{"compound": "elementary step CH₃C(CH)C(CH)CH₃* + O* → CH₃C(C)C(CH)CH₃* + OH* on Ru(101̄1)", "method": "RPBE//rev-vdW-DF2", "remark": "not checked against measurements", "reaction energy (each species adsorbed separately) [eV]": -0.06}
{"compound": "C₂H₂ on the mixed nitrogen/titanium-terminated TiN (100) surface", "method": "detailed balance with unit sticking on optB88-vdW//rev-vdW-DF2", "remark": "the same calculation in rev-vdW-DF2 missed its lab check on binding energies", "log10 of the desorption rate constant in s⁻¹ (200 °C)": 10.2, "log10 of the desorption rate constant in s⁻¹ (300 °C)": 11.3, "log10 of the desorption rate constant in s⁻¹ (400 °C)": 12.1}
{"compound": "rhodium", "space_group": "Fm3̄m", "system": "Cd on Rh's site at the coherent twin boundary on (111)", "method": "RPBE on r2SCAN geometries", "remark": "not checked against measurements", "segregation energy (on the site nearest the fault plane, negative if bound) [eV]": -0.063}
{"compound": "dissociative electron ionisation of isolated B(CF₃) (products: B, CF₃⁺, 2 e⁻)", "method": "r2SCAN-D4//ωB97X-D3(BJ)", "remark": "not checked against measurements", "thermochemical threshold energy at 0 K [eV]": 12.16}
{"compound": "the gas-phase reaction BH2(OiPr) → BH(OiPr) + H", "method": "a collision-limit estimate on ωB97M(2)//PBE0-D3(BJ)", "remark": "not checked against measurements", "log10 of an upper bound on the high-pressure rate constant in s⁻¹ (200 °C)": -31.2, "log10 of an upper bound on the high-pressure rate constant in s⁻¹ (300 °C)": -22.8, "log10 of an upper bound on the high-pressure rate constant in s⁻¹ (400 °C)": -16.9}
{"compound": "gaseous CoCl2(OMe2)", "system": "name: dichloro(dimethyl ether)cobalt", "method": "ωB97M-V//ωB97X-D3(BJ)", "Co 3d share of the orbital emptied by vertical ionization [%]": 76, "Cl 3p share of the orbital emptied by vertical ionization [%]": 22, "root-mean-square radius of the orbital emptied by vertical ionization [Å]": 1.3}
{"compound": "gas-phase reaction MoH2Cp2 + SiCl(OSiH3)3 → MoH2CpCl + Si(OSiH3)3(cyclo[CHCHCHCHCH])", "system": "second reactant: a molecular model of a chloride; surface modeled: silica", "method": "PBE0-D3(BJ)//ωB97X-D3(BJ)", "remark": "not checked against measurements", "reaction enthalpy at 298 K [kJ/mol]": 192.5}
{"compound": "non-crystalline In–Ga–Zn oxide with [In]:[Ga]:[Zn] = 1:3:6", "system": "Ga atom (bonded to 5 O; 3.49 Å from the defect) at interstitial H (charge -1; as H on metal; nearest metals Ga at 1.6 Å, Zn at 1.9 Å, Ga at 2.5 Å, Zn at 3.2 Å and Zn at 3.5 Å)", "method": "HSE06 on r2SCAN geometries", "remark": "such values missed their lab check; a learned potential made the glass; usually not the lowest form at this charge; the sign means little, as η is near 1", "quadrupole coupling C_Q of ⁷¹Ga [MHz]": -13.0}
{"compound": "amorphous InGaO_x (In/Ga = 1/5)", "system": "Ga atom (neighbours O at 1.90, 1.92, 1.97, 1.99 and 2.03 Å; nearest metal Ga at 2.85 Å; 4.62 Å from the defect) at interstitial H (charge 0; as unbonded H; nearest metals Ga at 2.2 Å, Ga at 2.9 Å, Ga at 3.0 Å, Ga at 3.1 Å and Ga at 3.1 Å)", "method": "DFT (r2SCAN)", "remark": "a learned potential made the glass; this form is never the stable one in HSE06", "net s spin on the atom (in its PAW sphere) [electrons]": 0.001, "net p spin on the atom (in its PAW sphere) [electrons]": 0.002, "net d spin on the atom (in its PAW sphere) [electrons]": 0.001}
{"compound": "non-crystalline InGaZnO₄", "system": "O atom (of a hydroxyl; neighbours Ga at 1.89 Å (which has 4 O), Zn at 2.03 Å (4 O); H at 0.984 Å; 0.98 Å from the defect) at interstitial H (charge +1; as a hydroxyl; nearest metals Ga at 2.3 Å, Ga at 2.4 Å, Zn at 2.6 Å, Zn at 2.6 Å and Ga at 2.9 Å)", "method": "LAK on r2SCAN geometries", "remark": "such values missed their lab check; a learned potential made the glass", "quadrupole coupling C_Q of ¹⁷O [MHz]": 7.34, "field-gradient asymmetry η": 0.48}
{"compound": "polar orthorhombic (Pca21) ZrO2 with Sc on 6.25% of the cation sites and compensating vacancies on 1.56% of the O sites", "system": "(111) film at +3% biaxial strain, one quasi-random Zr30Sc2O63 cell, lowest unconstrained path found for polarization reversal in 32 formula units", "method": "DFT (r2SCAN)", "remark": "not checked against measurements; the polar phase is strongly distorted; its saddle is one of uniform reversal", "switching barrier [meV per formula unit]": 12.5}
{"compound": "an isolated pair of neutral Cs and Ir atoms", "system": "lowest electronic state found", "method": "scalar-relativistic r2SCAN", "highest occupied orbital energy (0.9 Å apart) [eV]": -2.25, "highest occupied orbital energy (1 Å apart) [eV]": -2.69, "highest occupied orbital energy (1.1 Å apart) [eV]": -4.05, "highest occupied orbital energy (1.2 Å apart) [eV]": -5.81, "highest occupied orbital energy (1.3 Å apart) [eV]": -5.88, "highest occupied orbital energy (1.4 Å apart) [eV]": -5.65}
{"compound": "the gas-phase dissociative electron attachment e⁻ + AsH2(OiPr) → AsH(OiPr)⁻ + H", "method": "B2GP-PLYP-D3(BJ)//ωB97X-D3(BJ)", "remark": "not checked against measurements", "thermochemical threshold energy at 0 K [eV]": 1.88}
{"compound": "diffusion of the interstitial C along the coincidence interface of Al3Sc(111) with Ti-terminated TiN(111)", "system": "matched at 1:4 surface cells, rotated by 0°, TiN strained by -3.4% and -3.4%", "method": "RPBE", "remark": "the same calculation in r2SCAN missed its lab check; an idealized interface", "migration barrier (along [10-1]) [eV]": 1.52, "migration barrier (along [-12-1]) [eV]": 1.52, "migration barrier in the easiest direction minus the bulk's [eV]": -0.23, "migration barrier in the easiest direction minus the bulk's, plus the segregation energy [eV]": -0.84}
{"compound": "non-crystalline In–Ga–Zn oxide with [In]:[Ga]:[Zn] = 5:1:3", "system": "O atom (bonded to 3 In and 1 Zn at 1.99 to 2.25 Å), defect-free, quenched sample 4", "method": "LAK on r2SCAN geometries", "remark": "such values missed their lab check; a learned potential made the glass", "quadrupole coupling C_Q of ¹⁷O [MHz]": -1.66}
{"compound": "amorphous GaZnO_x (Ga/Zn = 1/2)", "system": "Zn atom (neighbours O at 1.93, 1.97 and 2.03 Å; nearest metal Zn at 2.78 Å; 1.8 Å from the defect) at an O vacancy (charge +1; the missing O was bonded to 4 Zn; nearest metals Zn at 1.8 Å, Zn at 2.2 Å, Zn at 2.2 Å, Zn at 2.5 Å and Zn at 3.3 Å)", "method": "LAK on r2SCAN geometries", "remark": "a learned potential made the glass; it may ionize in a larger cell; this form is never the stable one in HSE06", "net s spin on the atom (in its PAW sphere) [electrons]": 0.042, "net p spin on the atom (in its PAW sphere) [electrons]": 0.024, "net d spin on the atom (in its PAW sphere) [electrons]": 0.006}
{"compound": "H atom loss from gaseous PH(NH₂) to form P(NH₂)", "method": "r2SCAN-D4//ωB97X-D3(BJ)", "remark": "not checked against measurements; a structure keeps a stray imaginary mode; a ground state's spin is unsure", "bond dissociation energy at 0 K [eV]": 3.17}
{"compound": "gaseous Ir(OMe)⁻", "system": "doublet, anion of: methoxoiridium", "method": "ωB97X-D3(BJ)", "remark": "a ground state's spin is unsure", "Ir-O distance [Å]": 1.945}
{"compound": "O-site N dopant in amorphous InGaZnO (In/Ga/Zn = 1/3/2)", "system": "at an O site originally bonded to Ga at 1.87 Å, Ga at 1.87 Å, Ga at 1.88 Å, Fermi level at the conduction band minimum, against ½N2 and ½O2", "method": "hybrid DFT (HSE06)", "remark": "a learned potential made the glass; not checked against measurements, and a related check on crystals missed; a single hole may be bound too weakly; one site in one model", "formation energy (charge 0) [eV]": 4.51}
{"compound": "rock-salt MgO with 4 Be for Mg in 16 formula units", "system": "one quasi-random cell, (111) film at -1% biaxial strain, space group P1, pseudocubic axes a ≤ b ≤ c, single domain at 0 K and fixed strain", "method": "r2SCAN+rVV10 with PBEsol's Born charges and ε∞", "remark": "not checked against measurements; for one orientation of the dopants; r2SCAN+rVV10 misses the rise in permittivity seen in real (Be,Mg)O films", "permittivity between fields of ±1 MV/cm (normal to the film)": 8.89, "polarization induced by 1 MV/cm (normal to the film) [μC/cm²]": 0.70, "energy density stored at 1 MV/cm (normal to the film) [J/cm³]": 0.35}
{"compound": "amorphous Ga2O3", "system": "Ga atom (bonded to 4 O; to 5 O without the defect; 2.45 Å from the defect) at an O vacancy holding one H (charge -1; as H on metal; the missing O was bonded to 3 Ga; nearest metals Ga at 1.6 Å, Ga at 1.9 Å, Ga at 2.4 Å, Ga at 3.2 Å and Ga at 3.5 Å)", "method": "HSE06 on r2SCAN geometries", "remark": "such values missed their lab check; a learned potential made the glass; metals trap two of the electrons, and in HSE06 such forms are almost never as stable as charge +1", "quadrupole coupling C_Q of ⁷¹Ga [MHz]": 28.3}
{"compound": "amorphous SiO2 with 4.1 OH per nm²", "system": "MoO2Cl2 adsorbed on a full inhibitor layer of benzotriazole (bound by benzotriazole + OH* → C6H4N3* + H2O; 2.1 per nm²), 1.45 nm² cell", "method": "r2SCAN+rVV10", "remark": "not checked against measurements; one patch of a glass that a learned potential made; the slab has a lower form", "molecular adsorption energy (negative if bound) [eV]": -1.12}
{"compound": "iridium", "space_group": "Fm3̄m", "system": "randomly placed Si atoms on Ir sites, 2.9 per 100 lattice sites", "method": "DFT (PBEsol)", "root-mean-square displacement of the atoms from their lattice sites [Å]": 0.03, "largest principal strain against the perfect crystal at equal volume (in any cell, uncertain by up to 2 points) [%]": 0.1}
{"compound": "4H-silicon carbide", "system": "Sn_Si, 4H polytype, hexagonal (h) Si site, neutral", "method": "HSE06 (partly with r2SCAN force constants) + T-matrix", "remark": "not checked against measurements; from a small supercell, whose images affect the defect strongly", "resonant phonon-scattering frequency [THz]": 4.7}
{"compound": "β-silicon nitride", "space_group": "P6₃/m", "system": "Bi_Si, charge +1, atom: Bi with 4 N at 2.02 to 2.04 Å, part of the defect", "method": "r2SCAN ΔSCF", "remark": "such values missed their lab check, which had only other elements; the frozen core may make Bi's shifts too large", "core-level Bi 4f binding-energy shift (relative to Bi on Si's site at charge -1) [eV]": 2.03, "initial-state part of the Bi 4f shift (relative to Bi on Si's site at charge -1) [eV]": 2.21, "final-state (screening) part of the Bi 4f shift (relative to Bi on Si's site at charge -1) [eV]": -0.18}
{"compound": "zinc oxide", "system": "N_O, net spin 1 μB at charge 0 and 0 μB at charge -1", "method": "DFT (r2SCAN)", "remark": "this level is far from its measurements; this method missed its lab check", "transition level above valence band (0/-1) [eV]": 0.66, "transition level below conduction band (0/-1) [eV]": 0.60, "experiment": "ZnO (P63mc): defect level above the valence band = 180 meV (for N, acceptor, photoluminescence); ZnO (wurtzite, P63mc): defect level above the valence band = 209 meV (for N, acceptor, bulk ZnO, DAP photoluminescence)"}
{"compound": "amorphous In-Ga-Zn oxide (In:Ga:Zn = 2:1:1)", "system": "In atom (bonded to 5 O and 1 H; to 6 O without the defect; 2.02 Å from the defect) at an O vacancy holding two H (charge 0; as two H on metals; the missing O was bonded to 4 In; nearest metals In at 1.9 Å, In at 2.4 Å, In at 2.6 Å, In at 3.5 Å and In at 3.6 Å)", "method": "DFT (r2SCAN)", "remark": "such values missed their lab check, which had only other elements; a learned potential made the glass; includes a lasting rearrangement of the glass", "quadrupole coupling C_Q of ¹¹⁵In [MHz]": 128, "field-gradient asymmetry η": 0.34}
{"compound": "an isolated pair of neutral Co and Ge atoms", "system": "lowest electronic state found, head-on collision, by centre-of-mass energy", "method": "scalar-relativistic ωB97M-V", "remark": "not checked against measurements", "distance of closest approach (at 1 eV) [Å]": 1.713, "distance of closest approach (at 3 eV) [Å]": 1.620, "distance of closest approach (at 10 eV) [Å]": 1.446, "distance of closest approach (at 30 eV) [Å]": 1.234, "distance of closest approach (at 100 eV) [Å]": 0.993, "distance of closest approach (at 300 eV) [Å]": 0.775}
{"compound": "slab model of the orthorhombic Pca21 Hf₀.₅Zr₀.₅O₂ (011) surface (free-standing, 8 cation layers)", "system": "polar axis c, Hf and Zr in alternate planes, with 1 H2O taken up on each face and 1 × (H⁺ taken off on the positive face and H⁺ added on the negative face) per 37 Å² cell", "method": "PBEsol on r2SCAN+rVV10 geometries", "remark": "not checked against measurements", "surface energy (mean of both faces, relative to the crystal and free H2O at 0 K) [J/m2]": 0.75, "energy relative to the bulk monoclinic (P21/c) phase and free H2O at 0 K [meV per cation]": 274.7, "energy of the crystal that it was cut from relative to the bulk monoclinic (P21/c) phase [meV per cation]": 55.2}
{"compound": "Tl₁₁Cd₂Cs₅", "space_group": "Amm2", "system": "r2SCAN structure, axes a < c < b", "method": "r2SCAN + Boltzmann transport with a constant mean free path", "remark": "not checked against measurements", "transverse orbital magnetoresistance Δρ/ρ (averaged over three axes, with field times mean free path at 100 T nm) [%]": 4.7, "transverse orbital magnetoresistance Δρ/ρ (averaged over three axes, with field times mean free path at 1000 T nm) [%]": 95, "longitudinal orbital magnetoresistance Δρ/ρ (averaged over three axes, with field times mean free path at 100 T nm) [%]": 2.8, "longitudinal orbital magnetoresistance Δρ/ρ (averaged over three axes, with field times mean free path at 1000 T nm) [%]": 31}
{"compound": "cation-deficient wurtzite Zn₀.₆₇Mg₀.₃₃O with 4.17% of cation sites vacant to compensate In on 8.33% of cation sites", "system": "stress-free, one quasi-random Zn26Mg16In4O48 cell", "method": "r2SCAN+rVV10", "effective coordination number of O": 3.8, "mean bond length of O [Å]": 1.981}
{"compound": "the gas-phase dissociative ionization e⁻ + Mn(CO) → Mn + CO⁺ + 2 e⁻", "method": "r2SCAN-D4//ωB97X-D3(BJ)", "remark": "not checked against measurements", "thermochemical threshold energy at 0 K [eV]": 13.84}